Calculated properties

r²SCAN+rVV10 gives the band of the rock of CH3 bonded to Ru and Si (mixed with the rock of CH3 bonded to Si; the highest in wavenumber of 3 such; one mode per cell) at the reacting site before the step Cl* + SiMe3* → SiMe3Cl (earlier: SiMe3Cl dissociates at its bond to Cl) on clean Ru(0001) surface (1.0 nm² cell) (remark: not checked against measurements) an out-of-plane IR intensity per cell of 42 km/mol.

rev-vdW-DF2 gives the band of the rock of CH3 bonded to Si (mixed with the bend of OH bonded to Si; the highest in wavenumber of 3 such; 4 modes per cell) at the reacting site after the step O-H* + SiMe3(NMe2) → O-SiMe3* + HNMe2 on OH-terminated α-cristobalite SiO2(101) with 4.9 single Si-OH groups per nm² (1.6 nm² cell) (remark: not checked against measurements; the product may have lower forms) an out-of-plane IR intensity per cell of 58 km/mol.

r²SCAN+rVV10 gives the band of the Al-C stretch of CH3 bonded to Al (mixed with the skeletal bend at Al bonded to two C and two O; rock of CH3 bonded to Al; one mode per cell) at the reacting site after the step O-H* + AlMe3 → O-AlMe2* + CH4 on hydroxyl-terminated monoclinic HfO2(-111) with 2.3 terminal and 2.3 bridged OH per nm² (1.3 nm² cell) (remark: not checked against measurements; the product may have lower forms) an out-of-plane IR intensity per cell of 1.7 km/mol.

DFT-PBEsol gives the band of the antisymmetric Ti-N stretch of N bonded to Mo and three Ti (mixed with the antisymmetric Ti-N stretch of NH bonded to three Ti; Mo-Cl stretch of Cl bonded to Mo; one mode per cell) at the reacting site after the step N-H* + MoO2Cl2 → N-MoO2Cl* + HCl on TiN(111) with a full layer of NH in place of the next N layer (0.9 nm² cell) (remark: not checked against measurements; an idealized termination; the product may have lower forms; less sure, as it couples to atoms that were held) an out-of-plane IR intensity per cell of 7.5 km/mol.

r²SCAN+rVV10 predicts that the band of the symmetric Si-H stretch of SiH2 bonded to Cl and Ge (one mode per cell) at the reacting site after the step SiH3Cl(g) → SiH2Cl* + H* (at neighbouring atoms of two dimers in one row (bare Si and bare Ge)) on clean Si(001)-2×1 (2.4 nm² cell) (remark: not checked against measurements; the product may have lower forms) has an out-of-plane IR intensity per cell of 15 km/mol.

DFT-PBEsol predicts that the band of the symmetric Si-C stretch of CH3 bonded to Si (one mode per cell) at the reacting site after the step O-H* + SiMe3(NMe2) → O-SiMe3* + HNMe2 on AlN(10-10) with OH and H coadsorbed one per site on all first-layer Al and N atoms respectively (0.9 nm² cell) (remark: not checked against measurements; the product may have lower forms) has an out-of-plane IR intensity per cell of 0.0 km/mol.

rev-vdW-DF2 gives the band of the O-H stretch of hydrogen-bonded OH bonded to two Al (the lower in wavenumber of 2 such; one mode per cell) at the reacting site before the step O-H* + HfCl4 → O-HfCl3* + HCl on amorphous Al2O3 with 7.2 OH per nm² (1.1 nm² cell) (remark: not checked against measurements; one small patch, and a learned potential made the glass; other bonds also changed, which the equation doesn't show) an out-of-plane IR intensity per cell of 62 km/mol.

DFT-PBEsol gives the band of the N-H stretch of hydrogen-bonded NH2 bonded to Hf and Si (the lower in wavenumber of 2 such; one mode per cell) at the reacting site before the step N-H* + N-Hf(NH2)3* → (N)2Hf(NH2)2* + NH3 (earlier: HfCl4 binds at N-H and loses Cl as HCl, then NH3 replaces the grafted group's Cl with NH2, releasing HCl (three times)) on β-Si3N4(0001) with 6.0 NH2/nm² and 6.0 NH/nm² (1.5 nm² cell) (remark: not checked against measurements; rough, from few k-points) an I_IR per cell (in-plane, x + y) of 490 km/mol.

r²SCAN+rVV10 gives the band of the symmetric Ru-C stretch of CH bonded to two C and Ru (one mode per cell) at the reacting site after the step Ru(EtCp)2 → C14H17Ru* + H* (Ru(EtCp)2 dissociates at a C-H bond of an ethyl's CH3) on clean Ir(111) surface (1.0 nm² cell) (remark: not checked against measurements; the product may have lower forms) an out-of-plane IR intensity per cell of 9.1 km/mol.

rev-vdW-DF2 predicts that the band of the bend of OH bonded to Ga and Ti (the higher in wavenumber of 2 such; one mode per cell) at the reacting site after the step O-H* + TiCl4 → O-TiCl3* + HCl on a-InGaZnO4 surface at a coverage of 6.9 OH/nm² (1.2 nm² cell) (remark: not checked against measurements; one small patch, and a learned potential made the glass; the product may have lower forms) has an out-of-plane IR intensity per cell of 22 km/mol.

DFT-PBEsol gives the band of the antisymmetric deformation of CH3 bonded to N (12 modes per cell) at the reacting site after the step O-H* + Hf(NMe2)4 → O-Hf(NMe2)3* + HNMe2 on hydroxylated MgO(111), bridging OH density 13.1/nm² (0.9 nm² cell) (remark: not checked against measurements; the product may have lower forms; rough, from few k-points) an I_IR per cell (in-plane, x + y) of 92 km/mol.

r²SCAN+rVV10 predicts that the band of the torsion of CH3 bonded to C (mixed with the motion of the slab's own bonds; one mode per cell) at the reacting site after the step Si-H* + Hf(NEtMe)4 → Si-Hf(NEtMe)3* + HNEtMe on Si0.5Ge0.5(100)-(2×1), with one H on each dimer atom (1.2 nm² cell) (remark: not checked against measurements; one random arrangement of the alloy; the product may have lower forms; less sure, as it couples to atoms that were held) has an out-of-plane IR intensity per cell of 0.0 km/mol.